Calculated properties

1. polar orthorhombic (Pca21) Hf0.5Zr0.5O2 with Mg on 3.12% of the cation sites and compensating vacancies on 1.56% of the O sites, clamped to the polar phase's (001) plane at +3% biaxial strain, in its own lowest orientation, one quasi-random Zr16Hf15MgO63 cell: r2SCAN (remark: not checked against measurements) shortest edge of the pseudocubic cell 4.974 Å, middle edge of the pseudocubic cell 5.201 Å, longest edge of the pseudocubic cell 5.416 Å
2. charge-compensated Y-doped tetragonal Hf0.75Zr0.25O2 (P42/nmc) with Y on 12.5% of cation sites and vacancies on 3.12% of O sites, zero pressure, one Hf21Zr7Y4O62 SQS: HSE06 (remark: not checked against measurements) shortest edge of the pseudocubic cell 5.105 Å, middle edge of the pseudocubic cell 5.108 Å, longest edge of the pseudocubic cell 5.137 Å
3. Ga,P co-doped antipolar orthorhombic Pbca Hf0.5Zr0.5O2 with 9.38% Ga and 9.38% P on the cation sites, zero pressure, one Hf13Zr13Ga3P3O64 SQS: r2SCAN+rVV10 (remark: not checked against measurements) shortest edge of the pseudocubic cell 4.975 Å, middle edge of the pseudocubic cell 5.110 Å, longest edge of the pseudocubic cell 5.210 Å
4. antipolar orthorhombic (Pbca) ZrO2 with N on 3.12% of the anion sites and Cl on 3.12% of the anion sites, stress-free, Zr32O60N2Cl2 cell: PBEsol (remark: not checked against measurements) shortest edge of the pseudocubic cell 5.059 Å, middle edge of the pseudocubic cell 5.105 Å, longest edge of the pseudocubic cell 5.277 Å
5. Al,Ta co-doped antipolar orthorhombic Pbca HfO2 with 6.25% Al and 6.25% Ta on the cation sites, epitaxial constraint: polar phase (001), biaxial strain -2%, orientation of lowest energy for this phase, 1 SQS, Hf28Al2Ta2O64: LDA (remark: not checked against measurements) shortest edge of the pseudocubic cell 4.842 Å, middle edge of the pseudocubic cell 5.075 Å, longest edge of the pseudocubic cell 5.148 Å
6. tetragonal (P42/nmc) ZrO2 co-doped with 3.12 at.% Si and 3.12 at.% Ce (cation basis), zero pressure, one Zr30SiCeO64 SQS: PBEsol (remark: not checked against measurements) shortest edge of the pseudocubic cell 5.072 Å, middle edge of the pseudocubic cell 5.078 Å, longest edge of the pseudocubic cell 5.169 Å
7. antipolar orthorhombic (Pbca) Hf0.75Zr0.25O2 with Ge on 6.25% of the cation sites, stress-free, one quasi-random Hf23Zr7Ge2O64 cell: PBEsol (remark: not checked against measurements) shortest edge of the pseudocubic cell 4.993 Å, middle edge of the pseudocubic cell 5.039 Å, longest edge of the pseudocubic cell 5.196 Å
8. AFE Pbca Hf0.5Zr0.5O2 containing substitutional N (3.12% of anion sites) and compensating O vacancies (1.56% of O sites), epitaxial constraint: polar phase (111), biaxial strain -2%, orientation of lowest energy for this phase, 1 SQS, Hf16Zr16O61N2: PBEsol (remark: not checked against measurements) shortest edge of the pseudocubic cell 4.996 Å, middle edge of the pseudocubic cell 5.041 Å, longest edge of the pseudocubic cell 5.192 Å